{"formula": "hydroxylated monoclinic ZrO2(-111), with 4.5 bridging OH per nm²", "case": "reaction [C4H8O]H* + HfCl4 → [C4H8O]HfCl3* + HCl at a full inhibitor layer of butanal (bound by butanal + H* → C4H9O*; 3.0 per nm²), less one molecule per cell,, 1.33 nm² cell", "xc": "HSE06-D3(BJ)//r2SCAN+rVV10", "remark": "not checked against measurements; an unconfirmed saddle", "transition-state energy (relative to the separated reactants) [eV]": -0.65, "activation barrier (from the adsorbed state) [eV]": 2.69}
{"formula": "interstitial O at the coincidence interface of NiAl(110) with O-terminated α-quartz SiO2(0001)", "case": "area per solute 1.74 nm², supercell with 15:8 surface cells, rotation angle 30°, in-plane strains in SiO2 of 2.9% and 0.8%", "xc": "RPBE", "remark": "not checked against measurements; an idealized interface, with no sites tried inside the SiO2; the partner has distorted", "segregation energy from an interstitial site in bulk NiAl (negative if bound) (most stable site) [eV]": -2.94}
{"formula": "the reaction CH3C(CH2)(CH3)N* → CH3C(CH3)N* + CH2* on Mo(111)", "xc": "r2SCAN+rVV10//rev-vdW-DF2", "remark": "not checked against measurements", "reaction energy (each species adsorbed separately) [eV]": -0.06}
{"formula": "Cu2O(100) with 5.6 bridging OH/nm² (model of native copper oxide)", "case": "reaction O-H* + Hf(MeCp)2Me(OMe) → O-Hf(MeCp)2Me* + MeOH (Hf(MeCp)2Me(OMe) = methoxo(methyl)bis(methylcyclopentadienyl)hafnium), surface cell area 1.43 nm², p = 10 Pa", "xc": "transition-state theory on rev-vdW-DF2//r2SCAN+rVV10", "remark": "this method missed its lab check on sticking probabilities", "Arrhenius activation energy of the reaction from the adsorbed state (250 °C) [eV]": 0.61, "log10 of the rate constant of the reaction from the adsorbed state in s⁻¹ (250 °C)": 5.4, "log10 of the reverse rate constant in s⁻¹ (250 °C)": 10.9, "log10 of the reaction probability per collision (250 °C)": -6.1}
{"formula": "one Rh atom on free-standing monolayer h-BN with a single B vacancy whose 3 rim atoms are replaced by O", "case": "at the preferred binding site", "xc": "r2SCAN+rVV10", "distance from the sheet's mid-plane [Å]": 1.95, "Bader charge of Rh [e]": 0.13, "Hirshfeld moment of Rh [μB]": 0.96, "net spin moment [μB]": 1, "shortest Rh-N distance [Å]": 2.11, "shortest Rh-B distance [Å]": 2.28}
{"formula": "diamond-cubic Ge", "sg": "Fd-3m", "case": "Li on Ge's site, charge -1, 2 unpaired electrons, no free-carrier scattering", "xc": "HSE06 (partly with r2SCAN force constants) + T-matrix and Boltzmann transport", "remark": "the same calculation in r2SCAN missed its lab check on dopants that give free carriers; leaves out scattering by the defect's spin or reorientation; rough, as its electronic state depends on the k-points; rough, as an atom is too loosely held to be harmonic", "threshold defect concentration (lowering the lattice thermal conductivity at 300 K by 10%) [cm⁻³]": 2.5e+18, "threshold defect concentration (lowering the lattice thermal conductivity at 300 K by 50%) [cm⁻³]": 4.5e+19}
{"formula": "[La(C3H2O4)(H2O)8]⁺ cation in water", "case": "capped square antiprismatic, singlet, ligand bound by 1 carboxyl O; ligand, in any protonation state: malonate", "xc": "B3LYP-D4/C-PCM with 12 explicit outer waters", "mean bond length from La to the ligand's carboxyl O [Å]": 2.580, "mean bond length from La to water [Å]": 2.689, "number of hydrogen bonds donated to the outer waters": 12, "number of hydrogen bonds accepted from the outer waters": 9}
{"formula": "octafluorocyclobutane adsorbed on a free monolayer of MoS2, with one top S in 16 missing", "case": "adsorbed as the whole molecule, 0.72 per square nanometre", "xc": "r2SCAN+rVV10", "net Bader charge on the adsorbate [e]": -0.04, "vacuum level shift on adsorption [eV]": -0.05}
{"formula": "B3 aluminum arsenide", "case": "P atom occupying an Al lattice site, charge +2, defect conc. 1E20 cm-3, w/o free-carrier scattering", "xc": "PBEsol (partly with r2SCAN force constants) + T-matrix and Boltzmann transport", "remark": "the same calculation in r2SCAN missed its lab check on dopants that give free carriers; the defect's scattering is probably a little low", "lattice thermal conductivity at 200 K [W/(m K)]": 68.6, "lattice thermal conductivity at 400 K [W/(m K)]": 35.0, "lattice thermal conductivity at 600 K [W/(m K)]": 22.9}
{"formula": "clean (100) surface of TiN", "case": "C atom (bonded to H and 2 C; one of 3 alike) of intact adsorbed (benzene)(1,3-cyclohexadiene)ruthenium, adsorbed at an areal density of 0.86/nm²", "xc": "RPBE ΔSCF on r2SCAN+rVV10 geometries", "remark": "its lab check passed, but had no case like this; partly dissociated, with a bond stretched by over 18%", "core-level C 1s binding energy (from the Fermi level, calibrated to one measured line) [eV]": 284.23}
{"formula": "silicon", "sg": "Fd-3m", "case": "ordered alloy formed by replacing 1 out of every 16 Si atoms with Be, charge-neutral Si15Be cell with F-43m symmetry, sheared on the (111) plane in the [11-2] direction, remaining stresses relaxed to zero", "xc": "HSE06 on r2SCAN geometries", "remark": "on a coarse k-mesh that may miss the band edges", "band gap (from the highest filled to the lowest empty level, so zero if the guest adds carriers, at r2SCAN's highest stress) [eV]": 0.00}
{"formula": "regular Si-Si bond site in the near-interface region of SiO2 on (001)-oriented Si0.75Ge0.25 pseudomorphically strained to Si", "case": "depth in Si0.75Ge0.25 = 1.6 Å relative to interface 1, first-shell neighbours 1×O, 3×Si", "xc": "r²SCAN", "remark": "one site in one model; the same calculation in HSE06 missed its lab check", "effective correlation energy U (charge +1) [eV]": -0.77}
{"formula": "initially clean amorphous InGaZnO4 with 0.9 O atoms per nm² each replaced by 2 F", "case": "reaction O(surface) + 2 HF(g) → 2 F(surface) + H2O(g), lateral cell area of 1.16 nm²", "xc": "RPA@PBEsol//r2SCAN+rVV10", "remark": "not checked against measurements; one patch of a glass that a learned potential made", "mean reaction energy (from zero up to this coverage) [eV]": -1.80}
{"formula": "D0c Pt3Al", "case": "r²SCAN geometry", "xc": "HSE", "remark": "the lattice has imaginary phonons at 295 K in one or more functionals", "mean Fermi velocity [×10⁵ m/s]": 6.04}
{"formula": "bixbyite In2O3", "sg": "Ia-3", "case": "Nb on In's site, in its lowest form at each charge", "xc": "HSE", "remark": "not checked against measurements", "change in formation energy at a hydrostatic volume change of -1.5% (charge +2, Fermi level at the valence band top) [meV]": -31, "change in formation energy at a hydrostatic volume change of +1.5% (charge +2, Fermi level at the valence band top) [meV]": 30, "change in formation energy at -2% biaxial strain in the (001) plane in the most favourable orientation (charge +2, Fermi level at the valence band top) [meV]": 9, "change in formation energy at +2% biaxial strain in the (001) plane in the most favourable orientation (charge +2, Fermi level at the valence band top) [meV]": 84, "change in formation energy at -1% strain under uniaxial stress along [110] in the most favourable orientation (charge +2, Fermi level at the valence band top) [meV]": -3, "change in formation energy at +1% strain under uniaxial stress along [110] in the most favourable orientation (charge +2, Fermi level at the valence band top) [meV]": 4}
{"formula": "platinum dialuminide", "sg": "Fm-3m", "case": "(221) slab, outer planes as cut: Al2/Pt/Al2/Pt at depths of 0.0/0.5/1.0/1.5 Å", "xc": "RPBE//rev-vdW-DF2", "remark": "not checked against measurements; the surface reconstructs far from this termination", "surface energy (at mid-range chemical potentials) [J/m2]": 1.11}
{"formula": "Heusler Cu2HfAl", "sg": "Fm-3m", "xc": "r2SCAN + Boltzmann transport with electron-phonon scattering", "remark": "this method missed its lab check on Hall coefficients for a constant mean free path", "ordinary weak-field Hall coefficient at 295 K (negative if electron-like) [×10⁻¹⁰ m³/C]": -2.43, "phonon-limited Hall mobility at 295 K [cm²/(V s)]": 19}
{"formula": "W2C", "sg": "P-31m", "case": "Ru on W's site", "xc": "r²SCAN", "Bader charge of Ru [e]": 0.07, "magnetic moment of Ru [μB]": 0.0, "relaxation volume [Å³]": -0.9, "shortest Ru-C distance [Å]": 2.04}
{"formula": "SiHCl3 adsorbed on Si/Ti-terminated Ti5Si3(0001)", "xc": "optB88-vdW//rev-vdW-DF2", "remark": "the same calculation in rev-vdW-DF2 missed its lab check on binding energies; the program warned about an electronic state", "harmonic free energy of adsorption at 10 Pa (200 °C) [eV]": -1.30, "harmonic free energy of adsorption at 10 Pa (300 °C) [eV]": -1.04, "harmonic free energy of adsorption at 10 Pa (400 °C) [eV]": -0.78}
{"formula": "pair of neutral Ne and Cr atoms in vacuum", "case": "head-on approach along the lowest potential curve found, at the stated c.m. energy", "xc": "scalar-relativistic Hartree-Fock", "remark": "not checked against measurements", "distance of closest approach (at 1000 eV) [Å]": 0.4026, "distance of closest approach (at 3000 eV) [Å]": 0.2508}
{"formula": "WSi2", "case": "(3 3 -2) surface, C11b structure, unreconstructed, vicinal to (110), second lowest-energy edge termination in PBEsol at midway chemical potentials, whose least coordinated atom is Si with 5 neighbours, stoichiometric", "xc": "r2SCAN+rVV10 on rescaled PBEsol geometries", "remark": "not checked against measurements", "work function [eV]": 4.50}
{"formula": "gas-phase reaction Si2H6 → SiH3SiH2 + H", "xc": "a collision-limit estimate on ωB97M-V//PBE0-D3(BJ) with Lindemann falloff", "remark": "not checked against measurements", "log10 of an upper bound on the rate constant in s⁻¹ (300 °C, in 100 Pa of N2)": -16.5}
{"formula": "wurtzite zinc oxide", "case": "Se atom occupying an O lattice site, charge state 0, 1×10²⁰ defects per cm³", "xc": "PBEsol (partly with r2SCAN force constants) + T-matrix and Boltzmann transport", "remark": "the same calculation in r2SCAN missed its lab check", "mean phonon-defect scattering rate from the mass change alone (1.5 THz) [ns⁻¹]": 1.1, "mean phonon-defect scattering rate from the mass change alone (2 THz) [ns⁻¹]": 4.5, "mean phonon-defect scattering rate from the mass change alone (3 THz) [ns⁻¹]": 14, "mean phonon-defect scattering rate from the mass change alone (4 THz) [ns⁻¹]": 8.2}
{"formula": "acac(ads) + H2O(ads) → Hacac(ads) + OH(ads) on Pt(111)", "case": "Hacac: acetylacetone (enol), acac: acetylacetonate", "xc": "optB88-vdW//rev-vdW-DF2", "remark": "the same calculation in rev-vdW-DF2 missed its lab check; the top lies below the separated reactants or products", "activation barrier from the separately adsorbed reactants [eV]": 0.22}